- single platinum adatom at the B-type step edge, with its triangular microfacet, on gold (111): transition-state theory on PBEsol with r2SCAN+rVV10's prefactor (remark: the same calculation in r2SCAN+rVV10 missed its lab check on barriers; the adatom is metastable, as it's lower once it enters or rearranges the surface) single-path rate of terrace migration by hopping at 25 °C 1e+10 s⁻¹, single-path rate of terrace migration by hopping at 100 °C 2.9e+10 s⁻¹